DFT results

When one H2 molecule in a-SiN:H with 20 at.% H (Si44N62H26 model) (single-cell bottleneck, ring: 6 Si + 6 N, centre to nearest atom of unperturbed glass: 1.23 Å, shortest contact: H–H 1.65 Å) is calculated with r2SCAN on r2SCAN+rVV10 geometries (remark: not checked against measurements; the glass is a bond-switching model), the percolation barrier for permeation through the glass, measured from the free gas is 1.65 eV and the ETS − E_min for diffusion (TS: highest point of the easiest path through the glass, min: lowest-energy site) is 1.72 eV.
We ran r2SCAN+rVV10 on one HF molecule in amorphous hydrogenated silicon carbonitride (a-SiCN:H) containing 21 at.% hydrogen (Si46N32C26H28 model) (bottleneck site of one cell, centred 2.23 Å from the nearest atom of the original gas-free glass, encircled by 10 Si, 4 C and 6 N ring atoms, nearest contact hydrogen to hydrogen at 2.03 Å) (remark: not checked against measurements; the glass is a bond-switching model; for the intact gas, which may also react with the glass) and found that its percolation barrier for permeation through the glass, measured from the free gas is -0.33 eV, its ETS − E_min for diffusion (TS: highest point of the easiest path through the glass, min: lowest-energy site) is 0.62 eV and its ZPE correction to the permeation barrier is 0.04 eV.
When one CO2 molecule in hydrogenated amorphous carbon (a-C:H, 36 at.% H, C96H54 cell) (at the bottleneck in one periodic cell, closest contact 1.90 Å between O of the gas and H of the glass, opening centred 1.79 Å from the nearest atom of the undisturbed structure) is calculated with r2SCAN+rVV10 (remark: not checked against measurements; the glass is a bond-switching model; for the intact gas, which may also react with the glass), the percolation barrier for permeation through the glass, measured from the free gas is 1.10 eV, the ETS − E_min for diffusion (TS: highest point of the easiest path through the glass, min: lowest-energy site) is 1.62 eV and the ZPE correction to the permeation barrier is 0.04 eV.
When one HF molecule in fluorinated silicate glass (SiOF) containing 7 at.% F (Si36F8O68 cell) is calculated with r2SCAN+rVV10 (remark: not checked against measurements; the glass is a bond-switching model; in some cells the gas only turns or shifts at the saddle), the overall permeation barrier along the optimal minimum-energy path (MEP) through the glass, referenced to the isolated gas species (5-cell median) is -0.14 eV, the E_top − E_gas for permeation, ZPE included (highest point of the easiest path through the glass above the free-gas level, 5-cell median) is -0.07 eV, the 5-cell median of the bottleneck energy on the easiest diffusion path through the glass, relative to the most stable site is 0.34 eV and the E_diff incl. ZPE (top of easiest path through the glass vs. lowest site, median of 5 cells) is 0.34 eV.
When one NO molecule in glassy Si4O5N2 (limiting constriction of one cell, 6 Si/1 N/5 O ring, centered 1.97 Å from the closest atom of the pristine network, guest–host d_min = 2.33 Å for N···O) is calculated with r2SCAN+rVV10 (remark: not checked against measurements; a learned potential made the glass; the search can miss sites where the gas takes an electron or reacts), the percolation barrier for permeation through the glass, measured from the free gas is 1.24 eV, the ETS − E_min for diffusion (TS: highest point of the easiest path through the glass, min: lowest-energy site) is 1.62 eV and the ZPE correction to the permeation barrier is 0.06 eV.
We ran r2SCAN on r2SCAN+rVV10 geometries on one CO2 molecule in hydrogenated amorphous silicon carbonitride (SiCN:H) with 39% H (modelled as Si36N22C28H54) (remark: not checked against measurements; the glass is a bond-switching model; for the intact gas, which may also react with the glass; in some cells the top is approximate, as no saddle converged) and found that its overall permeation barrier along the optimal minimum-energy path (MEP) through the glass, referenced to the isolated gas species (5-cell median) is 0.47 eV and its 5-cell median of the bottleneck energy on the easiest diffusion path through the glass, relative to the most stable site is 0.66 eV.
When one HF molecule in organosilicate glass (SiCOH) with CH2 as a quarter of its bridges (modelled as Si32C16O48H32) (at one cell's bottleneck, in a ring of 9 Si, 3 C and 6 O atoms, centred 1.52 Å from the nearest atom of the undisturbed glass, closest contact F to H 2.17 Å) is calculated with PBE0-D3(BJ) on r2SCAN+rVV10 geometries (remark: not checked against measurements; the glass is a bond-switching model), the percolation barrier for permeation through the glass, measured from the free gas is -0.06 eV and the ETS − E_min for diffusion (TS: highest point of the easiest path through the glass, min: lowest-energy site) is 0.46 eV.
When one Xe atom in amorphous SiO2 of low density is calculated with rev-vdW-DF2 on r2SCAN+rVV10 geometries (remark: not checked against measurements; the glass is a bond-switching model; in some cells the top is approximate, as no saddle converged), the overall permeation barrier along the optimal minimum-energy path (MEP) through the glass, referenced to the isolated gas species (5-cell median) is 0.50 eV and the 5-cell median of the bottleneck energy on the easiest diffusion path through the glass, relative to the most stable site is 0.83 eV.
When one Xe atom in methyl-terminated OSG (SiCOH) with Me/Si ≈ 0.67 (Si27C18O45H54 cell) is calculated with r2SCAN on r2SCAN+rVV10 geometries (remark: not checked against measurements; the glass is a bond-switching model; in some cells the top is approximate, as no saddle converged, or one of the path's saddles is unconfirmed, so the barrier may be too low, or a lower path may be missing), the overall permeation barrier along the optimal minimum-energy path (MEP) through the glass, referenced to the isolated gas species (5-cell median) is 0.76 eV and the 5-cell median of the bottleneck energy on the easiest diffusion path through the glass, relative to the most stable site is 0.67 eV.
When one Ne atom in hydrogenated amorphous silicon carbide (a-SiC:H, 42 at.% H, Si40C44H60 cell) (one cell's bottleneck, 9 Si/9 C ring, center 1.67 Å from nearest undisplaced glass atom, min. contact Ne–H 2.05 Å) is calculated with r2SCAN+rVV10 (remark: not checked against measurements; the glass is a bond-switching model), the percolation barrier for permeation through the glass, measured from the free gas is 0.90 eV, the ETS − E_min for diffusion (TS: highest point of the easiest path through the glass, min: lowest-energy site) is 1.04 eV and the ZPE correction to the permeation barrier is 0.03 eV.
We ran r2SCAN+rVV10 on one CH4 molecule in organosilicate glass (SiCOH) with CH3/Si = 1/3 (Si30C10O55H30 model) (bottleneck of one cell, d(center–nearest atom) = 1.27 Å in the unperturbed host, guest–host d_min = 2.01 Å for H···H) (remark: not checked against measurements; the glass is a bond-switching model) and found that its percolation barrier for permeation through the glass, measured from the free gas is 0.48 eV, its ETS − E_min for diffusion (TS: highest point of the easiest path through the glass, min: lowest-energy site) is 0.74 eV and its ZPE correction to the permeation barrier is 0.07 eV.
When one CH4 molecule in amorphous H12Si108 (a-Si:H, 10 at.% H) (bottleneck in one amorphous cell, ringed by 11 Si atoms, centred 0.84 Å from the closest atom of the unperturbed matrix, shortest contact d(H–H) = 1.86 Å) is calculated with rev-vdW-DF2 on r2SCAN+rVV10 geometries (remark: not checked against measurements; a learned potential made the glass), the percolation barrier for permeation through the glass, measured from the free gas is 3.30 eV and the ETS − E_min for diffusion (TS: highest point of the easiest path through the glass, min: lowest-energy site) is 2.63 eV.
We ran PBE0-D3(BJ) on r2SCAN+rVV10 geometries on one Ar atom in glassy TiO2 (at one supercell's bottleneck, ringed by 5 Ti and 5 O atoms and centred 1.36 Å from the nearest atom of the empty host, with a closest Ar–O contact of 2.40 Å) (remark: not checked against measurements; a learned potential made the glass) and found that its percolation barrier for permeation through the glass, measured from the free gas is 3.93 eV and its ETS − E_min for diffusion (TS: highest point of the easiest path through the glass, min: lowest-energy site) is 2.77 eV.
When one HF molecule in BPSG (Si28B6P4O75 model, Si:B:P = 14:3:2) (closest guest–host pair H···O at 1.49 Å, in one cell's bottleneck, bounded by a ring of 8 Si, 2 B and 10 O and centred 2.28 Å from the nearest atom of the glass without the guest) is calculated with rev-vdW-DF2 on r2SCAN+rVV10 geometries (remark: not checked against measurements; the glass is a bond-switching model; for the intact gas, which may also react with the glass), the percolation barrier for permeation through the glass, measured from the free gas is 0.35 eV and the ETS − E_min for diffusion (TS: highest point of the easiest path through the glass, min: lowest-energy site) is 0.92 eV.
When one Ar atom in sp²-bonded a-BN is calculated with PBE0-D3(BJ) on r2SCAN+rVV10 geometries (remark: not checked against measurements; the glass is a bond-switching model; in some cells counted from a lower form of the glass, or one of the path's saddles is unconfirmed, so the barrier may be too low), the overall permeation barrier along the optimal minimum-energy path (MEP) through the glass, referenced to the isolated gas species (5-cell median) is 3.27 eV and the 5-cell median of the bottleneck energy on the easiest diffusion path through the glass, relative to the most stable site is 3.47 eV.
When one H2O molecule in P2O5-SiO2 glass with an atomic ratio Si:P of 8:1 (model composition Si32P4O74) is calculated with r2SCAN+rVV10 (remark: not checked against measurements; the glass is a bond-switching model; in some cells a lower path may be missing, or one of the path's saddles is unconfirmed, so the barrier may be too low), the overall permeation barrier along the optimal minimum-energy path (MEP) through the glass, referenced to the isolated gas species (5-cell median) is 0.13 eV, the E_top − E_gas for permeation, ZPE included (highest point of the easiest path through the glass above the free-gas level, 5-cell median) is 0.24 eV, the 5-cell median of the bottleneck energy on the easiest diffusion path through the glass, relative to the most stable site is 0.77 eV and the E_diff incl. ZPE (top of easiest path through the glass vs. lowest site, median of 5 cells) is 0.76 eV.